Calculated properties

GGA-PBEsol gives tetragonal ZnNi (geometry optimized at the r²SCAN level) a ⟨v_F⟩ of 8.02 ×10⁵ m/s. HSE06 on r2SCAN geometries gives an O atom (bonded to 2 In and 2 Zn; 3.73 Å from the defect) at interstitial H (charge -1; as a hydroxyl; nearest metals In at 2.7 Å, In at 2.8 Å, In at 2.9 Å, Ga at 2.9 Å and Zn at 3.1 Å) in a-In–Ga–Zn–O with cation ratio In:Ga:Zn = 3:1:1 (remark: such values missed their lab check; a learned potential made the glass; it may ionize in a larger cell; metals trap two of the electrons, and in HSE06 such forms are almost never as stable as charge +1; includes a lasting rearrangement of the glass) a ¹⁷O quadrupole coupling constant (C_Q) of 3.04 MHz. RPBE gives a lone Ir adatom on an Co-doped Ir(111) surface (1/4 of top-layer sites substituted) (remark: the same calculation in r2SCAN+rVV10 missed its lab check on metal adatoms; the added element's arrangement is assumed) an atomic adsorption energy with respect to the isolated atom (negative means binding) of -4.974 eV. r2SCAN+rVV10 predicts that CO adsorbed on aminated monoclinic HfO2(001), with 3.8 bridging NH2 and 3.8 bridging OH per nm² (coverage 0.95 per nm², intact) (remark: the surface is metastable, as it has a lower form) has a d_min(C_ads-Hf_surf) of 2.50 angstrom and a largest C-O bond length change upon adsorption of 0.001 angstrom. rev-vdW-DF2 gives the surface reaction CH3OH* → CH3O* + H* on the Si-terminated MnP-type RhSi(011) surface (axes b < a < c) (remark: not checked against measurements) a reaction energy relative to isolated adsorbed species, without coadsorbate interactions of -0.74 eV. r2SCAN + Boltzmann transport with a constant mean free path gives antiperovskite TlSc3C (geometry optimized at the r²SCAN level) (remark: not checked against measurements; its Fermi surface is small, so slight doping could change this greatly) a three-axis-averaged transverse orbital Δρ/ρ(0) at Bℓ = 100 T nm (ℓ the mean free path) of 6.8 %, a three-axis-averaged transverse orbital Δρ/ρ(0) at Bℓ = 1000 T nm (ℓ the mean free path) of 220 %, a longitudinal Lorentz-force magnetoresistance Δρ/ρ_0 (three-axis mean, B × mean free path = 100 T nm) of 1.7 % and a longitudinal Lorentz-force magnetoresistance Δρ/ρ_0 (three-axis mean, B × mean free path = 1000 T nm) of 12 %. PBE0-D3(BJ)//ωB97X-D3(BJ) predicts that the gas-phase dissociative ionization e⁻ + AlCpMe2 → AlMe2⁺ + Cp + 2 e⁻ (remark: not checked against measurements) has a thermochemical threshold at 0 K of 9.51 eV. r2SCAN+rVV10 gives the reaction [C5H14NSi]* + Hf(OiPr)4 → OiPr* + [C5H14NSi]Hf(OiPr)3* (Hf(OiPr)4 = tetraisopropoxohafnium) at a full inhibitor layer of (dimethylamino)trimethylsilane (bound by SiMe3(NMe2) → SiC5H14N* + ½ H2; 1.9 per nm²) on bare Ru(0001) (1.57 nm² cell) (remark: not checked against measurements; an unconfirmed saddle) a saddle-point energy relative to the isolated reactants of 1.28 eV and a surface reaction barrier starting from the adsorbed state of 1.71 eV.